First-principles data

O on C's site with added H near the interface of nitrided SiO2 on the polar faces of 4H-SiC, 0.9 Å into 4H-SiC from interface 1, Si face (0001) of 4H-SiC against nitrided SiO2 by HSE06 (remark: one site in one model; not checked against measurements) => energy gained by moving H from an interstitial site 4.9 Å into 4H-SiC to the bound site, E_F at the valence-band edge of 4H-SiC 0.71 eV, dissociation energy to interstitial H 4.9 Å inside the 4H-SiC, Fermi level at the middle of the 4H-SiC band gap 2.42 eV, E_bind(H) w.r.t. H_i 4.9 Å into 4H-SiC, positive if bound, E_F at CBM(4H-SiC) 1.20 eV